Simulation summary

Compound, Space group, System, Theory, Remark, Theoretical E_gap [eV], expt.
ordered In₀.₅Ga₀.₅Sb, P4/mmm, uniaxially strained by +1% along [110], LDA (VWN), -, 0.00, "unstrained In0.5Ga0.5Sb (alloy, F-43m): band gap 0.34 eV"
HfRh₅, Cmmm, -, HSEsol, -, 0.00, -
La₂NOCl, P3m1, lattice parameters set to Ac₂NOCl values, PBEsol, -, 2.35, -
Li₄UO₅, I4/m, biaxially strained by +1.5% in the (001) plane, r2SCAN, -, 2.35, -
BaAg₂SnSe₂Te₂, Fmm2, -, mTASK, -, 0.90, -
CsSrCO3F, P-6m2, -3% biaxial strain in the (11-20) plane, HSE06, -, 6.12, -
beta-MoSi2, P6222, -, HSE06, -, 0.52, -
AgGa₂PSe₂, I4̄m2, -, HSEsol, -, 1.20, -
CoPd₂AuIn₂, P4̄m2, -, PBEsol, -, 0.00, -
B2 MnPd, Pm-3m, -1.2% biaxial strain in the (001) plane, HSE06, not the ground state, 0.00, "unstrained MnPd (P4/mmm): band gap 0 eV (metallic, no gap)"
ordered Cd₀.₈Zn₀.₂S, R3m, -, HSE06, -, 2.22, -
Na₂MgCdF₆, R3, -, PBEsol, -, 4.24, -